compound  symmetry  system  functional  cell volume per atom [A^3/atom]
In2BAs3  P3m1  -  PET-OMAD-S (machine-learned potential)  23
Ag2PNS4  Cm  -  LDA  18
NbFeSr2O6  P4/mmm  biaxially strained by +1.5% in the (110) plane  r²SCAN  13
beta-Sn3N4  -  -4.5% strain applied along the [0001] axis  PBEsol  16